DFT results

CdMnGeO₄ [Pnma] by r²SCAN+U+rVV10 -> shear modulus 37 GPa
perovskite BiCu₃Fe₄O₁₂(100) slab by r2SCAN -> surface energy 1.11 J/m2